DFT results

When a Hf atom (in H2HfO2; bonded to 2 O, and to 3 O of the surface) of the adsorbed product of the step O-H* + O-Hf(OH)3* → (O)2Hf(OH)2* + H2O (earlier: HfCl4 binds at O-H and loses Cl as HCl, then H2O replaces the grafted group's Cl with OH, releasing HCl (three times)) on amorphous SiO2 with 4.1 OH per nm² (coverage 0.69 per nm²) is calculated with r2SCAN ΔSCF on r2SCAN+rVV10 geometries (remark: not checked against measurements; one small patch, and a learned potential made the glass; the surface is metastable, as it has a lower form; the product may have lower forms; less sure for a transition metal in a compound), the Hf 4f7/2 chemical shift referenced to the hafnium atom bonded to 4 Cl in the free HfCl4 molecule is -1.18 eV, the initial-state term of ΔEB(Hf 4f7/2) relative to Hf attached to 4 Cl in HfCl4 gas is -1.06 eV and the electronic relaxation part of the hafnium 4f7/2 XPS shift, referenced to Hf attached to 4 Cl in HfCl4 vapour is -0.12 eV.

We ran PBEsol ΔSCF on r2SCAN+rVV10 geometries on a Hf atom (bonded to 4 N, and to 2 F of the surface) of intact adsorbed Hf(NMe2)4 on fluorinated monoclinic HfO2(-111), with 18.3 F per nm² (coverage 0.76 per nm²) (remark: not checked against measurements; the surface is metastable, as it has a lower form; a bond of the surface opens; less sure for a transition metal in a compound) and found that its Hf 4f7/2 chemical shift ΔEB relative to Hf with 4 N nearest neighbours in Hf(NMe2)4 vapour is 2.77 eV.

When a Hf atom (in Br3Hf; bonded to 3 Br, and to 3 O of the surface) of the adsorbed product of the step O-H* + HfBr4 → O-HfBr3* + HBr on surface-hydroxylated (0001) α-Al2O3 (areal density of bridging OH = 15.3 nm⁻²) (0.73 nm⁻² coverage) is calculated with PBEsol ΔSCF on r2SCAN+rVV10 geometries (remark: not checked against measurements; the product may have lower forms; less sure for a transition metal in a compound), the Hf 4f7/2 chemical shift referenced to the hafnium atom bonded to 4 Br in the free HfBr4 molecule is -2.88 eV.

When a Hf atom (in C6H18HfN3; bonded to 3 N, and to 2 N of the surface) of the adsorbed product of the step N-H* + Hf(NMe2)4 → N-Hf(NMe2)3* + HNMe2 on AlN(10-10), with one NH2 on each top Al and one H on each top N (coverage 1.08 per nm²) is calculated with r2SCAN ΔSCF on r2SCAN+rVV10 geometries (remark: not checked against measurements; the product may have lower forms; less sure for a transition metal in a compound), the Hf 4f7/2 chemical shift ΔEB relative to Hf with 4 N nearest neighbours in Hf(NMe2)4 vapour is -1.15 eV, the initial-state part of the Hf 4f7/2 shift (relative to Hf bonded to 4 N in gaseous Hf(NMe2)4) is -0.31 eV and the final-state (screening) part of the Hf 4f7/2 shift (relative to Hf bonded to 4 N in gaseous Hf(NMe2)4) is -0.84 eV.